Computed values

amorphous InGaZnO4 cooled from the melt at 270 K/ps, O vacancy (charge +1; the missing O was bonded to 1 In, 1 Ga and 2 Zn; nearest metals Ga at 1.6 Å, Zn at 2.1 Å, In at 2.3 Å, Zn at 2.7 Å and Ga at 3.4 Å) by r2SCAN (remark: not checked against measurements; a learned potential made the glass; the structure isn't a minimum in HSE06; this form is never the stable one in HSE06) -> standard deviation of the whole ESR pattern from In, Ga and H hyperfine splittings 66.9 mT, standard deviation of the whole ESR pattern from In, Ga and H hyperfine splittings (without the nucleus that adds most) 4.3 mT, participation ratio of the spin (as a share of a cell of about 170 atoms) 0.043